Task: estimate the r2SCAN+rVV10//rev-vdW-DF2 result for CH2NH(ads) → CH2(ads) + NH(ads) on PtSi(011) with Si termination, axes b < a < c (remark: the same calculation in rev-vdW-DF2 missed its lab check).
Answer: forward activation barrier from the adsorbed reactant 1.68 eV and transition-state energy referenced to the vapour-phase reactant -0.67 eV

Q: What does rev-vdW-DF2 give for the decomposition of chemisorbed or physisorbed CH3C(O)CHCCH2 to surface-bound CH3CCHCCH2 and O on Al/Sc-terminated Al3Sc(111) (remark: this method missed its lab check)?
A: The forward activation barrier from the adsorbed reactant is 0.62 eV and the transition-state energy referenced to the vapour-phase reactant is -2.63 eV.

Q: What does r2SCAN+rVV10//rev-vdW-DF2 give for the transfer of one oxygen atom from adsorbed IrO(acac) to the Ir(211) surface to leave adsorbed Ir(acac) (acac: acetylacetonate) (remark: the same calculation in rev-vdW-DF2 missed its lab check; the barrier may be too low, as DFT didn't follow the whole path)?
A: The forward activation barrier from the adsorbed reactant is 0.64 eV.

Q: What does optB88-vdW//rev-vdW-DF2 give for breakdown of CHCHO already adsorbed on molybdenum (321) into HCO* and CH* (remark: the same calculation in rev-vdW-DF2 missed its lab check)?
A: The forward activation barrier from the adsorbed reactant is 0.97 eV.

Task: estimate the optB88-vdW//rev-vdW-DF2 result for H2_ads → 2 H_ads on Rh(111) (PF3 precoverage = 3.0 nm⁻²) (1.01 nm² cell) (remark: the same calculation in rev-vdW-DF2 missed its lab check on clean surfaces' barriers; it may split as it lands).
Answer: forward activation barrier from the adsorbed reactant 0.03 eV

Task: estimate the rev-vdW-DF2 result for RuO2* → RuO* + O* on Ru(0001) (remark: this method missed its lab check).
Answer: forward activation barrier from the adsorbed reactant 0.20 eV and transition-state energy referenced to the vapour-phase reactant -4.83 eV

Q: What does rev-vdW-DF2 give for breakdown of CH3C(CH)CH already adsorbed on Al/Ni-terminated NiAl(110) into CH3CCH* and CH* (remark: this method missed its lab check)?
A: The forward activation barrier from the adsorbed reactant is 1.00 eV.

Q: What does r2SCAN+rVV10//rev-vdW-DF2 give for the reaction BH2* → BH* + H* on Co(0001) (remark: the same calculation in rev-vdW-DF2 missed its lab check)?
A: The forward activation barrier from the adsorbed reactant is 0.21 eV.